Crystal, Symmetry, System, Theory, Result
intermetallic Mo2CoPtAl8, #146, -4.5% isotropic strain within the (10-10) plane, r2SCAN meta-GGA, DOS near E_F (about ±0.4 eV) 0.336 states/eV per atom; E_strain 58.20 meV atom⁻¹; average of the two in-plane principal stresses (tension taken as positive) -13.92 GPa
intermetallic RuAu7, #139, -, BEEF-vdW, DOS near E_F (about ±0.4 eV) 0.724 states/eV per atom; maximum atom-resolved spin moment 1.197 Bohr magnetons
LaVNO, #123, -, DFT (PBEsol), DOS near E_F (about ±0.4 eV) 0.584 states/eV per atom; maximum atom-resolved spin moment 2.272 Bohr magnetons
intermetallic Nb4CoPtAl6, #164, -, r2SCAN meta-GGA, DOS near E_F (about ±0.4 eV) 0.547 states/eV per atom
MoRu4Al3, Cmmm, -, SG4, DOS near E_F (about ±0.4 eV) 0.405 states/eV per atom
Pb5Se5O, C2/m, -, HSE06 hybrid DFT, DOS near E_F (about ±0.4 eV) 0.334 states/eV per atom
intermetallic Mg3WAu12, #123, in the Mg3WPt12 lattice, r2SCAN meta-GGA, DOS near E_F (about ±0.4 eV) 0.541 states/eV per atom
hafnium zirconium titanium telluride HfZr2TiTe8, #10, at a pressure of 4 GPa, r²SCAN+D3(BJ), DOS near E_F (about ±0.4 eV) 0.318 states/eV per atom
LuLa3O, Pm-3m, -, DFT (PBEsol), DOS near E_F (about ±0.4 eV) 0.919 states/eV per atom; arithmetic mean of the Voigt and Reuss shear moduli 33.88 GPa; Young's modulus E in the Hill approximation 85.59 GPa; highest Γ-point phonon frequency of the simulation cell 345.7 cm-1; Hill-averaged Poisson ratio 0.263; longitudinal wave velocity of the polycrystalline aggregate 3.688 km/s
intermetallic Ti8Ru3Pd, #123, -, HSE03, DOS near E_F (about ±0.4 eV) 0.710 states/eV per atom
tantalum hafnium nitride TaHf7N4, #156, -, DFT (PBEsol), DOS near E_F (about ±0.4 eV) 0.594 states/eV per atom
intermetallic Fe13Ir3, #123, -, HSE06 hybrid DFT, DOS near E_F (about ±0.4 eV) 0.382 states/eV per atom; spin polarisation near the Fermi level -47.21 %; maximum atom-resolved spin moment 3.214 Bohr magnetons